DFT results

1. cubic HfCu$_{3}$Se$_{4}$ [P$\bar{4}$3m]: r²SCAN Cu-3d N(E$_{F}$) per eV per Cu atom 0.98, Hf-5d N(E$_{F}$) per eV per Hf atom 0.48, Se-4p N(E$_{F}$) per eV per Se atom 1.01
2. hexagonal GaTa$_{4}$SiC$_{2}$ [P$\bar{6}$m2]: r²SCAN Ta-5d N(E$_{F}$) per eV per Ta atom 0.48, Ga-4s N(E$_{F}$) per eV per Ga atom 0.022, Ga-4p N(E$_{F}$) per eV per Ga atom 0.11, Si-3p N(E$_{F}$) per eV per Si atom 0.29, C-2p N(E$_{F}$) per eV per C atom 0.069
3. V3PtBe8 [P3m1]: r²SCAN V-3d N(E$_{F}$) per eV per V atom 0.89, Pt-5d N(E$_{F}$) per eV per Pt atom 0.27
4. tetragonal GaMgAg$_{2}$Te$_{4}$ [I$\bar{4}$]: r2SCAN+rVV10 Ag-4d N(E$_{F}$) per eV per Ag atom 0.41, Ga-4s N(E$_{F}$) per eV per Ga atom 0.013, Ga-4p N(E$_{F}$) per eV per Ga atom 0.050, Te-5s N(E$_{F}$) per eV per Te atom 0.007, Te-5p N(E$_{F}$) per eV per Te atom 1.12
5. tetragonal GaIn$_{3}$Ag$_{4}$Ba$_{2}$ [P$\bar{4}$m2]: r²SCAN Ba-5d N(E$_{F}$) per eV per Ba atom 0.80, Ag-4d N(E$_{F}$) per eV per Ag atom 0.070, In-5s N(E$_{F}$) per eV per In atom 0.056, In-5p N(E$_{F}$) per eV per In atom 0.98, Ga-4s N(E$_{F}$) per eV per Ga atom 0.056, Ga-4p N(E$_{F}$) per eV per Ga atom 0.82
6. monoclinic NiY$_{6}$Se$_{3}$S$_{2}$ [C2/m]: r²SCAN Y-4d N(E$_{F}$) per eV per Y atom 0.43, Ni-3d N(E$_{F}$) per eV per Ni atom 0.16, Se-4p N(E$_{F}$) per eV per Se atom 0.064, S-3p N(E$_{F}$) per eV per S atom 0.036
7. trigonal Sn$_{6}$Ti$_{10}$Sb [P$\bar{3}$1m]: r²SCAN Ti-3d N(E$_{F}$) per eV per Ti atom 0.87, Sn-5s N(E$_{F}$) per eV per Sn atom 0.003, Sn-5p N(E$_{F}$) per eV per Sn atom 0.059, Sb-5s N(E$_{F}$) per eV per Sb atom 0.001, Sb-5p N(E$_{F}$) per eV per Sb atom 0.056
8. tetragonal ZnRuNi$_{2}$C [P4/mmm]: r²SCAN Ni-3d N(E$_{F}$) per eV per Ni atom 0.23, Ru-4d N(E$_{F}$) per eV per Ru atom 0.20, Zn-3d N(E$_{F}$) per eV per Zn atom 0.002, C-2p N(E$_{F}$) per eV per C atom 0.051
9. tetragonal Zn$_{4}$Au$_{5}$Mg [P4/mmm]: r²SCAN Au-5d N(E$_{F}$) per eV per Au atom 0.050, Zn-3d N(E$_{F}$) per eV per Zn atom 0.004
10. monoclinic Zn$_{5}$Au$_{7}$ [C2/m]: r²SCAN Au-5d N(E$_{F}$) per eV per Au atom 0.063, Zn-3d N(E$_{F}$) per eV per Zn atom 0.005
11. trigonal HfTeS [P3m1]: r2SCAN+rVV10 Hf-5d N(E$_{F}$) per eV per Hf atom 0.071, Te-5s N(E$_{F}$) per eV per Te atom 0.001, Te-5p N(E$_{F}$) per eV per Te atom 0.013, S-3p N(E$_{F}$) per eV per S atom 0.017
12. orthorhombic W$_{2}$NaO$_{2}$Cl$_{6}$ [Imm2]: r2SCAN+U+rVV10 W-5d N(E$_{F}$) per eV per W atom 0.26, O-2p N(E$_{F}$) per eV per O atom 0.067, Cl-3p N(E$_{F}$) per eV per Cl atom 0.021